Calculated properties

| Formula | Case | Functional | Remark | Etch product desorption energy [eV] |
|---|---|---|---|---|
| fluorinated rutile SnO₂ (110) facet with 9.3 × 10¹⁴ F atoms/cm² | reaction Sn(HCOO)4* → Sn vacancy + Sn(HCOO)4(g) at a top Sn atom (originally bonded to 5 O and 1 F), 1.29 nm² supercell | rev-vdW-DF2//r2SCAN+rVV10 | not checked against measurements; a state may be metastable; sensitive to the slab's thickness | 2.05 |